Relaxed structures from a DFT study of a Ge vacancy near the interface of SiO2 on Si0.5Ge0.5(001) strained to Si

They can include metastable forms and reference structures, such as a clean host or a free molecule. Learned potentials proposed many of the starting structures, and made any amorphous part.

A periodic cell (Ge43H6O69Si89, charge -1, net moment 1 μB), relaxed in r2SCAN:
207
Lattice="10.8886 0 0 0 10.8886 0 0.5626 0.159 30.5215" pbc="T T T"
O 2.894 8.191 0.135
O 8.392 2.715 0.249
Si 4.439 4.183 0.625
Si 1.725 7.115 0.598
Si 3.963 9.351 0.64
Si 1.35 1.267 0.702
Si 7.309 1.58 0.769
Si 7.541 7.388 0.784
Si 9.185 9.142 0.775
Si 9.461 3.819 0.863
Si 2.844 5.427 1.872
Si 2.841 0.025 2.015
Si 8.344 5.536 2.027
Ge 0.188 8.267 1.989
Ge 5.654 8.27 1.958
Ge 5.757 2.847 2.066
Si 8.321 10.874 2.129
Ge 0.126 2.654 2.175
Ge 4.244 6.8 3.326
Ge 4.25 1.431 3.374
Si 1.57 4.108 3.388
Si 7.056 4.207 3.509
Ge 9.753 6.833 3.452
Si 1.537 9.592 3.462
Si 6.914 9.611 3.486
Ge 9.656 1.313 3.593
Si 2.921 2.808 4.806
Si 2.931 8.216 4.777
Si 8.356 8.271 4.794
Ge 5.574 0.059 4.89
Si 8.363 2.815 4.897
Ge 0.227 5.43 4.854
Ge 5.604 5.5 4.875
Ge 0.203 10.868 4.959
Ge 1.608 6.855 6.233
Ge 7.032 6.936 6.238
Ge 1.616 1.422 6.282
Ge 6.995 1.442 6.283
Si 4.228 4.13 6.251
Si 9.735 4.117 6.284
Si 4.22 9.553 6.258
Si 9.655 9.555 6.291
Si 8.391 5.53 7.588
Ge 0.204 8.246 7.645
Ge 0.213 2.778 7.722
Ge 5.608 2.823 7.683
Si 2.916 5.471 7.664
Ge 5.665 8.316 7.716
Si 2.922 10.885 7.69
Si 8.335 10.924 7.687
Si 7.043 4.232 8.954
Ge 4.279 1.365 9.106
Ge 9.653 1.401 9.13
Si 1.625 4.115 9.095
Ge 4.251 6.879 9.064
Ge 9.708 6.882 9.054
Si 1.558 9.565 9.093
Si 7.033 9.669 9.189
Si 8.296 2.926 10.395
Ge 0.234 5.488 10.427
Ge 5.643 5.452 10.432
Si 2.962 2.756 10.515
Si 8.361 8.233 10.499
Si 2.945 8.264 10.5
Ge 11.056 10.868 10.528
Ge 5.723 0.18 10.687
Si 4.625 3.815 11.843
Si 9.677 4.217 11.786
Ge 1.573 1.372 11.918
Ge 1.796 6.639 11.857
Ge 7.005 6.838 11.88
Si 9.779 9.415 11.936
Si 4.221 9.668 11.924
Ge 6.675 2.146 12.012
Ge 10.903 2.745 13.168
Ge 0.3 7.978 13.223
Ge 5.592 8.253 13.231
Si 3.158 5.148 13.256
Si 8.273 5.396 13.299
Si 2.951 0.098 13.423
Ge 8.666 1.777 13.79
Si 8.906 10.364 13.93
Ge 4.469 1.637 14.618
Si 1.58 3.959 14.586
Ge 4.239 6.825 14.635
Si 1.553 9.439 14.585
Ge 9.639 6.761 14.721
Si 6.851 4.216 14.808
Si 6.921 9.422 14.802
Si 10.627 10.406 15.637
Si 8.186 2.702 15.923
Ge 11.148 5.355 15.976
Si 2.796 8.109 16.021
O 11.007 1.048 16.104
Si 2.954 2.76 16.119
Ge 5.56 10.903 16.121
Ge 5.635 5.667 16.201
Si 8.149 8.015 16.182
Si 9.959 3.679 17.114
Si 7.267 1.092 17.384
O 2.068 2.114 17.397
Si 4.066 4.416 17.363
Si 1.774 6.487 17.398
Si 3.982 9.588 17.352
Si 9.323 9.579 17.375
Si 0.461 1.884 17.459
O 8.379 10.853 17.845
Ge 6.823 7.043 17.871
O 2.917 5.45 17.968
H 3.011 10.502 18.022
H 9.462 4.141 18.415
O 4.94 3.817 18.622
O 6.821 1.924 18.728
O 1.016 7.112 18.702
O 9.916 8.889 18.747
O 10.985 1.067 18.833
Si 5.302 8.534 18.917
Si 6.266 3.294 19.383
O 7.471 4.383 19.502
O 9.517 6.328 19.504
Si 10.561 7.577 19.455
Si 7.934 5.94 19.699
O 5.926 9.796 19.796
O 4.674 7.516 20.061
Si 10.848 1.157 20.44
O 9.29 1.15 20.948
O 0.674 2.523 20.93
O 5.795 2.984 20.887
O 10.991 8.049 20.948
O 0.647 10.71 21.084
O 7.706 6.285 21.289
Si 5.617 10.344 21.288
O 4.581 0.693 21.363
O 3.209 2.902 21.512
Si 4.511 7.616 21.667
Si 4.658 2.261 21.757
O 1.532 4.904 21.828
Si 10.906 9.406 21.821
Si 1.692 3.272 21.936
O 7.008 10.874 21.902
O 2.978 7.226 22.006
Si 8.577 0.247 22.1
O 4.933 9.121 22.122
O 9.338 9.707 22.127
O 5.447 6.58 22.481
Si 6.956 6.055 22.703
Si 2.242 6.011 22.777
O 6.956 4.489 23.138
O 0.787 9.165 23.222
O 5.147 2.479 23.291
O 1.319 2.741 23.42
O 8.745 0.982 23.529
O 3.37 5.187 23.597
O 1.222 6.642 23.86
O 7.611 6.915 23.916
Si 6.157 3.454 24.102
H 1.755 3.13 24.184
Si 0.609 8.047 24.377
O 9.942 7.8 24.657
Si 8.104 1.209 24.987
O 7.165 2.528 24.959
O 5.293 4.347 25.141
Si 3.879 5.116 25.117
Si 8.557 7.212 25.192
O 7.239 10.78 25.419
O 4.048 6.593 25.75
O 1.307 8.552 25.733
O 2.723 4.233 25.833
O 9.335 1.481 26.004
O 8.799 5.821 26.004
O 7.941 8.333 26.2
O 5.435 8.859 26.201
H 2.761 10.56 26.242
Si 6.894 9.553 26.427
O 0.784 2.689 26.685
Si 4.534 7.671 26.862
Si 2.097 9.406 26.858
Si 10.169 2.252 27.147
Si 2.059 3.575 27.141
O 9.387 3.635 27.505
Si 9.016 5.22 27.492
O 3.223 8.396 27.488
O 3.169 2.639 27.85
O 5.345 4.175 27.903
O 6.94 10.186 27.926
O 5.397 6.849 27.971
O 1.064 9.949 27.985
O 1.66 4.78 28.131
O 5.434 1.478 28.245
O 10.233 6.061 28.191
O 7.635 5.424 28.304
O 10.347 1.19 28.365
Si 4.626 2.85 28.52
Si 6.048 5.488 28.57
Si 6.201 0.259 29.003
Si 11.055 10.779 29.05
Si 0.619 5.57 29.076
O 9.964 9.777 29.714
O 1.442 6.767 29.788
O 5.131 10.251 29.826
H 7.813 7.311 29.872
O 7.285 0.948 29.98
O 4.5 3.161 30.105
O 10.93 4.525 30.148
O 5.784 5.432 30.175
O 1.064 0.366 30.301
H 2.5 2.372 30.277

A periodic cell (Ge43H6O69Si89, charge +1, net moment 1 μB), relaxed in HSE06:
207
Lattice="10.8886 0 0 0 10.8886 0 0.5626 0.159 30.5215" pbc="T T T"
O 2.856 8.135 0.163
O 8.356 2.658 0.284
Si 4.385 4.143 0.635
Si 1.683 7.063 0.602
Si 3.924 9.298 0.643
Si 1.307 1.204 0.716
Si 7.262 1.53 0.777
Si 7.498 7.329 0.782
Si 9.128 9.093 0.753
Si 9.432 3.768 0.855
Si 2.794 5.381 1.883
Si 8.299 5.475 2.02
Ge 0.123 8.211 1.972
Ge 5.612 8.205 1.954
Si 2.788 10.841 2.022
Ge 5.694 2.781 2.061
Si 8.259 10.803 2.123
Ge 0.102 2.613 2.178
Ge 4.198 6.741 3.317
Ge 4.195 1.36 3.372
Si 1.53 4.059 3.4
Ge 9.702 6.772 3.443
Si 1.474 9.52 3.447
Si 7.003 4.137 3.485
Si 6.867 9.533 3.49
Ge 9.606 1.246 3.557
Si 2.865 8.142 4.75
Si 2.867 2.738 4.804
Ge 5.542 5.412 4.845
Si 8.292 8.176 4.799
Si 8.31 2.743 4.861
Ge 0.167 5.369 4.854
Ge 0.121 10.783 4.929
Ge 5.513 10.868 4.88
Ge 1.514 1.351 6.233
Ge 6.948 1.37 6.247
Si 4.18 4.055 6.243
Ge 1.56 6.785 6.225
Ge 6.965 6.807 6.227
Si 4.137 9.467 6.225
Si 9.66 4.045 6.261
Si 9.595 9.463 6.28
Si 8.309 5.401 7.611
Ge 11.024 8.142 7.644
Si 2.804 10.8 7.613
Si 8.27 10.842 7.649
Ge 5.573 2.747 7.66
Ge 11.021 2.715 7.691
Si 2.855 5.384 7.654
Ge 5.559 8.176 7.654
Ge 4.15 1.298 8.972
Si 6.997 4.085 9.029
Ge 9.649 6.748 9.048
Ge 9.59 1.321 9.095
Si 1.541 4.049 9.071
Ge 4.19 6.752 9.083
Si 1.492 9.486 9.059
Si 6.939 9.524 9.055
Si 2.912 2.695 10.434
Si 8.283 8.155 10.403
Ge 5.54 10.894 10.438
Si 8.239 2.747 10.499
Ge 5.616 5.343 10.489
Ge 11.027 5.348 10.475
Si 2.84 8.158 10.47
Ge 11.001 10.815 10.48
Ge 1.539 1.352 11.837
Si 4.176 9.536 11.833
Si 9.522 9.522 11.819
Ge 6.61 1.623 11.901
Si 4.431 3.783 11.863
Si 9.632 4.043 11.894
Ge 1.596 6.676 11.875
Ge 6.998 6.784 11.869
Ge 10.935 8.094 13.2
Ge 5.576 8.217 13.195
Si 8.074 10.94 13.151
Ge 11.055 2.713 13.263
Si 3.075 5.221 13.267
Si 8.306 5.379 13.299
Si 2.84 10.844 13.266
Ge 9.568 1.253 14.493
Si 1.603 4.042 14.646
Ge 4.295 6.797 14.625
Si 1.437 9.421 14.557
Si 6.923 9.525 14.636
Ge 9.62 6.76 14.767
Si 7.032 4.189 14.851
Ge 4.002 1.184 15.003
Si 10.925 10.734 15.845
Si 2.81 8.141 15.931
Si 8.404 2.683 15.984
Ge 11.157 5.393 16.065
Si 8.267 8.247 16.08
Ge 5.85 5.76 16.185
Ge 5.716 10.899 16.167
Si 3.002 3.03 16.261
O 1.062 0.916 16.547
Si 10.113 3.635 17.254
Si 3.964 9.623 17.291
Si 4.258 4.619 17.389
Si 1.842 6.582 17.397
Si 9.45 9.76 17.365
Si 7.371 1.208 17.456
Si 0.801 2.002 17.73
O 2.304 2.638 17.732
Ge 6.965 7.241 17.829
O 3.068 5.629 17.913
O 8.43 10.935 17.917
H 3.029 10.569 17.959
H 9.669 4.061 18.59
O 6.841 2.037 18.744
O 5.029 3.963 18.654
O 1.119 7.218 18.7
O 10.014 8.956 18.668
Si 5.339 8.625 18.89
O 11.209 1.196 19.04
Si 6.346 3.427 19.415
O 7.556 4.513 19.418
Si 10.659 7.686 19.449
O 9.618 6.433 19.479
Si 8.042 6.051 19.694
O 5.889 9.936 19.709
O 4.719 7.61 20.017
Si 10.948 1.265 20.638
O 5.88 3.128 20.909
O 11.074 8.182 20.923
O 9.364 1.226 21.018
O 0.715 2.644 21.12
Si 5.641 10.458 21.233
O 4.649 0.832 21.313
O 7.791 6.33 21.276
O 0.728 10.812 21.259
O 3.285 3.03 21.508
Si 4.569 7.713 21.639
Si 4.727 2.385 21.761
O 7.062 10.924 21.803
O 1.607 5.007 21.906
Si 10.951 9.473 21.891
O 3.056 7.301 22.006
O 4.955 9.235 22.048
Si 8.609 0.284 22.116
Si 1.801 3.389 22.05
O 9.369 9.745 22.113
O 5.549 6.71 22.424
Si 7.029 6.136 22.703
Si 2.343 6.108 22.836
O 6.977 4.584 23.167
O 5.211 2.558 23.29
O 0.781 9.189 23.294
O 1.52 2.839 23.536
O 8.722 0.966 23.562
O 3.483 5.285 23.632
O 1.344 6.726 23.931
O 7.706 6.989 23.895
Si 6.204 3.525 24.131
H 1.944 3.241 24.298
Si 0.664 8.087 24.467
O 10.022 7.762 24.77
Si 8.084 1.219 25.017
O 7.21 2.579 24.96
O 5.328 4.373 25.191
Si 3.909 5.13 25.173
Si 8.589 7.24 25.23
O 7.177 10.822 25.445
O 2.73 4.213 25.812
O 1.366 8.639 25.79
O 4.032 6.577 25.857
O 9.319 1.448 26.029
O 8.733 5.839 26.041
O 7.962 8.392 26.186
O 5.441 8.826 26.223
Si 6.875 9.567 26.436
H 2.816 10.625 26.384
O 0.765 2.674 26.67
Si 4.542 7.67 26.936
Si 2.142 9.451 26.95
Si 2.035 3.562 27.118
Si 10.159 2.236 27.152
O 9.373 3.62 27.492
Si 8.98 5.197 27.507
O 3.253 8.42 27.567
O 3.135 2.633 27.842
O 5.308 4.16 27.939
O 6.898 10.181 27.94
O 5.407 6.843 28.039
O 1.617 4.763 28.101
O 1.082 9.95 28.069
O 10.192 6.034 28.214
O 5.378 1.46 28.285
O 7.611 5.367 28.343
O 10.345 1.181 28.377
Si 4.577 2.837 28.534
Si 6.029 5.458 28.61
Si 6.151 0.235 29.018
Si 0.583 5.524 29.071
Si 11.007 10.76 29.08
O 9.901 9.741 29.702
O 1.414 6.701 29.803
H 7.766 7.241 29.877
O 5.096 10.216 29.851
O 7.238 0.913 29.994
O 4.41 3.15 30.116
O 10.9 4.471 30.143
H 2.485 2.241 30.248
O 5.761 5.385 30.215
O 0.932 0.323 30.397

A periodic cell (Ge43H6O69Si89, charge -1, net moment 1 μB), relaxed in HSE06:
207
Lattice="10.8886 0 0 0 10.8886 0 0.5626 0.159 30.5215" pbc="T T T"
O 2.871 8.136 0.151
O 8.371 2.657 0.271
Si 4.406 4.141 0.636
Si 1.701 7.062 0.604
Si 3.94 9.296 0.646
Si 1.327 1.206 0.719
Si 7.278 1.53 0.776
Si 7.515 7.33 0.783
Si 9.148 9.093 0.756
Si 9.444 3.765 0.858
Si 2.813 5.379 1.881
Si 8.315 5.475 2.021
Ge 0.142 8.209 1.975
Ge 5.628 8.205 1.956
Si 2.806 10.842 2.024
Ge 5.713 2.78 2.062
Si 8.274 10.805 2.12
Ge 0.112 2.608 2.179
Ge 4.213 6.74 3.321
Ge 4.213 1.363 3.377
Si 1.547 4.058 3.398
Ge 9.718 6.772 3.446
Si 7.019 4.138 3.49
Si 1.491 9.522 3.451
Si 6.883 9.537 3.491
Ge 9.617 1.245 3.563
Si 2.885 2.742 4.808
Si 2.879 8.142 4.754
Si 8.309 8.181 4.8
Si 8.325 2.744 4.868
Ge 0.188 5.372 4.855
Ge 5.559 5.413 4.853
Ge 0.138 10.786 4.935
Ge 5.533 10.872 4.886
Ge 1.534 1.357 6.237
Ge 1.576 6.789 6.234
Ge 6.982 6.817 6.23
Si 4.154 9.47 6.226
Ge 6.967 1.371 6.261
Si 9.681 4.047 6.262
Si 4.193 4.06 6.254
Si 9.613 9.462 6.288
Si 8.333 5.411 7.605
Si 2.817 10.799 7.614
Ge 0.156 2.721 7.696
Ge 5.588 2.75 7.67
Si 2.87 5.396 7.668
Ge 0.151 8.144 7.658
Ge 5.576 8.184 7.66
Si 8.295 10.841 7.661
Ge 4.161 1.294 8.973
Si 7.022 4.104 9.02
Ge 9.622 1.325 9.1
Si 1.558 4.055 9.088
Ge 9.666 6.748 9.065
Ge 4.206 6.77 9.098
Si 1.508 9.49 9.075
Si 6.957 9.524 9.07
Si 2.931 2.695 10.439
Si 8.294 8.146 10.425
Ge 5.557 10.893 10.441
Si 8.266 2.755 10.476
Ge 11.039 5.349 10.502
Ge 5.627 5.351 10.482
Si 2.865 8.181 10.494
Ge 11.031 10.83 10.505
Si 9.526 9.538 11.83
Ge 1.599 1.336 11.871
Ge 6.579 1.707 11.855
Si 4.529 3.716 11.85
Si 9.623 4.045 11.917
Ge 1.629 6.673 11.892
Ge 7.01 6.764 11.896
Si 4.171 9.588 11.872
Si 8.045 0.083 13.144
Ge 10.962 8.112 13.223
Ge 5.585 8.231 13.193
Ge 11.078 2.71 13.26
Si 3.13 5.179 13.263
Si 2.986 0.096 13.374
Si 8.224 5.291 13.359
Ge 9.566 1.255 14.484
Si 1.51 9.483 14.517
Ge 4.312 6.791 14.623
Ge 4.449 1.692 14.734
Si 6.787 3.95 14.74
Si 1.641 4.022 14.659
Ge 9.593 6.738 14.727
Si 6.887 9.575 14.654
Si 10.929 10.714 15.819
Si 2.823 8.155 15.919
Si 8.362 2.683 15.952
Ge 11.161 5.394 16.027
Si 8.251 8.248 16.046
Ge 5.859 5.681 16.141
Ge 5.62 10.96 16.147
Si 3.062 2.981 16.25
O 1.029 0.904 16.549
Si 10.094 3.634 17.197
Si 3.989 9.625 17.295
Si 9.435 9.753 17.333
Si 7.348 1.173 17.41
Si 4.224 4.63 17.373
Si 1.839 6.592 17.362
Si 0.799 2.018 17.695
O 2.311 2.609 17.726
Ge 6.945 7.206 17.772
O 3.062 5.663 17.929
O 8.436 10.931 17.911
H 3.027 10.522 17.993
H 9.673 4.075 18.539
O 6.829 2.031 18.709
O 5.014 3.996 18.661
O 1.105 7.223 18.673
O 9.993 8.956 18.658
Si 5.336 8.587 18.861
O 11.194 1.236 19.03
Si 6.336 3.419 19.371
O 7.555 4.497 19.425
Si 10.644 7.68 19.41
O 9.611 6.424 19.477
Si 8.026 6.048 19.644
O 5.916 9.88 19.72
O 4.753 7.571 20.029
Si 10.931 1.265 20.611
O 5.878 3.105 20.88
O 11.067 8.167 20.898
O 9.348 1.215 21.01
O 0.69 2.627 21.158
O 7.772 6.336 21.244
Si 5.644 10.427 21.216
O 0.71 10.806 21.232
O 4.65 0.804 21.303
O 3.28 3 21.51
Si 4.585 7.695 21.632
Si 4.734 2.362 21.727
Si 10.944 9.461 21.85
O 7.05 10.909 21.827
O 1.608 4.986 21.908
O 3.067 7.285 22.005
Si 8.603 0.267 22.099
Si 1.801 3.366 22.051
O 4.952 9.22 22.058
O 9.364 9.729 22.104
O 5.55 6.704 22.462
Si 7.04 6.13 22.671
Si 2.347 6.095 22.82
O 6.995 4.576 23.148
O 5.22 2.547 23.264
O 0.781 9.181 23.259
O 8.739 0.944 23.554
O 1.537 2.838 23.553
O 3.48 5.268 23.627
O 1.348 6.718 23.92
O 7.739 6.969 23.873
Si 6.214 3.513 24.095
H 1.986 3.249 24.295
Si 0.678 8.09 24.435
O 10.041 7.773 24.778
O 7.219 2.57 24.936
Si 8.097 1.214 24.997
O 5.343 4.358 25.168
Si 3.929 5.121 25.157
Si 8.605 7.234 25.209
O 7.191 10.82 25.446
O 1.395 8.654 25.75
O 2.755 4.212 25.82
O 4.059 6.569 25.842
O 9.33 1.454 26.015
O 8.758 5.837 26.03
O 7.963 8.38 26.168
O 5.448 8.828 26.223
Si 6.888 9.563 26.429
H 2.844 10.622 26.39
O 0.783 2.671 26.667
Si 4.554 7.662 26.925
Si 2.155 9.446 26.931
Si 10.173 2.233 27.14
Si 2.053 3.559 27.118
O 9.39 3.619 27.482
Si 8.999 5.198 27.497
O 3.256 8.403 27.548
O 3.152 2.627 27.842
O 5.327 4.153 27.927
O 6.915 10.173 27.936
O 5.418 6.835 28.028
O 1.084 9.939 28.042
O 1.631 4.758 28.099
O 10.211 6.032 28.206
O 5.394 1.453 28.274
O 7.626 5.366 28.325
O 10.357 1.173 28.359
Si 4.597 2.832 28.53
Si 6.045 5.453 28.602
Si 6.168 0.23 29.016
Si 0.599 5.521 29.073
Si 11.027 10.756 29.068
O 9.924 9.743 29.699
O 1.431 6.699 29.797
O 5.112 10.212 29.843
H 7.785 7.247 29.875
O 7.256 0.915 29.983
O 4.437 3.148 30.108
O 10.909 4.467 30.136
O 5.779 5.38 30.203
H 2.507 2.256 30.263
O 0.975 0.33 30.361

A periodic cell (Ge43H6O69Si89, charge -2), relaxed in HSE06:
207
Lattice="10.8886 0 0 0 10.8886 0 0.5626 0.159 30.5215" pbc="T T T"
O 2.837 8.177 0.159
O 8.335 2.692 0.283
Si 1.673 7.099 0.627
Si 1.298 1.254 0.74
Si 4.385 4.179 0.663
Si 3.908 9.335 0.664
Si 7.249 1.562 0.805
Si 7.485 7.38 0.808
Si 9.127 9.137 0.788
Si 9.406 3.8 0.879
Si 2.783 5.424 1.91
Si 8.281 5.518 2.039
Ge 0.117 8.245 2.003
Ge 5.593 8.251 1.984
Si 2.774 10.886 2.041
Ge 5.683 2.817 2.091
Ge 0.066 2.64 2.206
Si 8.248 10.846 2.159
Ge 4.169 1.412 3.402
Si 1.496 4.104 3.424
Ge 4.17 6.803 3.363
Si 6.979 4.192 3.515
Ge 9.679 6.816 3.47
Si 1.458 9.572 3.476
Si 6.841 9.584 3.526
Ge 9.575 1.297 3.612
Si 2.844 2.797 4.832
Si 2.842 8.218 4.808
Si 8.266 8.219 4.828
Ge 5.488 0.04 4.917
Si 8.271 2.801 4.907
Ge 0.128 5.412 4.896
Ge 5.516 5.464 4.883
Ge 0.112 10.835 4.969
Ge 1.503 1.417 6.272
Ge 6.906 1.435 6.304
Si 4.15 4.11 6.287
Si 9.598 4.104 6.322
Ge 1.542 6.826 6.252
Ge 6.936 6.863 6.269
Si 9.57 9.511 6.304
Si 4.109 9.572 6.297
Si 2.81 0.058 7.721
Ge 5.535 2.817 7.734
Ge 10.998 2.775 7.71
Si 2.836 5.446 7.7
Si 8.212 5.43 7.696
Ge 5.531 8.245 7.681
Ge 11.002 8.188 7.657
Si 8.246 10.896 7.674
Ge 9.601 6.801 9.048
Ge 9.563 1.39 9.105
Si 1.507 4.092 9.104
Ge 4.205 6.811 9.117
Si 1.471 9.552 9.058
Si 6.897 9.605 9.089
Ge 4.099 1.508 9.173
Si 6.85 4.176 9.187
Si 2.807 8.21 10.448
Si 8.245 8.191 10.399
Ge 5.499 0.064 10.497
Si 8.229 2.806 10.513
Ge 11.008 5.434 10.462
Ge 10.974 10.853 10.47
Si 2.863 2.975 10.681
Ge 5.331 5.327 10.718
Ge 1.543 1.348 11.817
Ge 1.768 6.558 11.847
Ge 6.958 6.788 11.823
Si 9.578 9.468 11.801
Ge 6.764 1.548 11.947
Si 9.665 4.068 11.887
Si 4.152 9.548 11.858
Si 3.54 4.543 12.621
Ge 11.059 8.04 13.113
Ge 5.547 8.179 13.202
Si 8.16 10.823 13.154
Ge 11.077 2.695 13.256
Si 8.314 5.405 13.254
Si 2.867 10.891 13.301
Si 5.342 2.996 13.41
Si 1.856 4.003 14.393
Ge 4.219 6.54 14.376
Ge 9.613 1.198 14.47
Si 1.502 9.39 14.51
Si 6.911 9.482 14.632
Si 6.983 4.121 14.708
Ge 9.698 6.748 14.669
Ge 4.221 1.382 14.802
Ge 0.434 5.334 15.806
Si 2.893 8.025 15.794
Si 10.962 10.659 15.817
Si 8.377 2.633 15.891
Si 8.295 8.178 16.022
Ge 5.835 5.738 16.053
Ge 5.662 10.847 16.14
Si 3.058 2.957 16.174
O 1.072 0.802 16.602
Si 10.157 3.635 17.008
Si 4.02 9.482 17.229
Si 4.284 4.578 17.291
Si 1.887 6.52 17.273
Si 9.446 9.707 17.295
Si 7.358 1.143 17.376
Si 0.796 2.009 17.638
O 2.292 2.639 17.652
Ge 6.984 7.142 17.749
O 3.103 5.588 17.869
H 3.044 10.382 17.907
O 8.451 10.9 17.866
H 9.769 4.212 18.312
O 5.085 3.965 18.587
O 1.109 7.144 18.574
O 10.009 8.916 18.629
O 6.865 1.981 18.699
Si 5.367 8.52 18.83
O 11.181 1.324 19.024
Si 6.381 3.385 19.334
O 7.623 4.435 19.426
Si 10.682 7.634 19.351
O 9.645 6.387 19.487
Si 8.059 6.001 19.627
O 5.915 9.84 19.684
O 4.787 7.521 20.022
Si 10.929 1.277 20.599
O 5.882 3.096 20.84
O 11.136 8.146 20.83
O 9.349 1.211 21.008
O 0.684 2.611 21.213
O 7.783 6.302 21.229
Si 5.648 10.404 21.171
O 0.711 10.796 21.174
O 4.664 0.791 21.261
O 3.285 2.984 21.488
Si 4.602 7.676 21.616
Si 4.744 2.348 21.687
Si 10.959 9.437 21.776
O 7.054 10.882 21.791
O 1.619 4.971 21.93
O 3.083 7.267 21.997
O 4.95 9.209 22.027
O 9.371 9.689 22.017
Si 8.609 0.227 22.066
Si 1.82 3.352 22.067
O 5.568 6.706 22.47
Si 7.057 6.123 22.659
Si 2.357 6.092 22.826
O 6.998 4.573 23.146
O 5.227 2.535 23.227
O 0.767 9.171 23.205
O 8.748 0.86 23.544
O 1.599 2.823 23.577
O 3.488 5.27 23.642
O 1.356 6.731 23.916
O 7.765 6.967 23.857
Si 6.215 3.497 24.071
H 2.032 3.258 24.314
Si 0.679 8.11 24.409
O 10.049 7.792 24.789
O 7.235 2.549 24.887
Si 8.111 1.195 24.977
O 5.34 4.318 25.162
Si 3.944 5.116 25.168
Si 8.609 7.245 25.205
O 7.194 10.825 25.463
O 1.408 8.711 25.702
O 2.755 4.238 25.845
O 4.101 6.566 25.842
O 9.347 1.472 25.982
O 8.755 5.85 26.03
O 7.951 8.385 26.164
O 5.438 8.849 26.244
Si 6.883 9.573 26.449
H 2.849 10.646 26.438
O 0.779 2.7 26.678
Si 4.55 7.671 26.934
Si 2.141 9.46 26.93
Si 10.166 2.249 27.131
Si 2.049 3.583 27.142
O 9.37 3.629 27.471
Si 8.99 5.212 27.5
O 3.228 8.391 27.531
O 3.148 2.646 27.857
O 5.318 4.18 27.938
O 5.41 6.86 28.048
O 1.047 9.932 28.028
O 6.906 10.191 27.953
O 1.625 4.775 28.13
O 10.207 6.043 28.2
O 10.338 1.181 28.34
O 5.392 1.481 28.29
O 7.618 5.389 28.328
Si 4.591 2.858 28.551
Si 6.038 5.476 28.622
Si 6.155 0.251 29.037
Si 0.582 5.542 29.096
Si 11.018 10.776 29.068
O 9.916 9.787 29.727
O 1.405 6.727 29.816
O 5.085 10.236 29.848
H 7.753 7.307 29.897
O 7.237 0.932 30.01
O 4.426 3.185 30.122
O 10.872 4.493 30.147
O 5.771 5.405 30.219
O 1.003 0.378 30.32
H 2.479 2.344 30.322
